Computed values

## rhombohedral GeBiSbTe4 in R3m, #160, (0001)-plane biaxial strain: -1.5%
LDA results
calculated smallest direct gap: 0.247 eV
lab value: unstrained GeBiSbTe4 (trigonal, R-3m): band gap = 0.2 eV

## trigonal CuCo2 in P-3m1, #164, (0001)-plane biaxial strain: +1.5%
PBEsol results
density of states within about 0.2 eV of the Fermi level: 0.745 states/eV per atom
mean Fermi velocity: 3.685 10⁵ m/s
spin polarisation near the Fermi level: -56.13 %
largest spin moment on one atom: 1.602 μB
energy relative to the unstrained cell: 6.410 meV/atom
mean in-plane stress, positive in tension: 6.346 GPa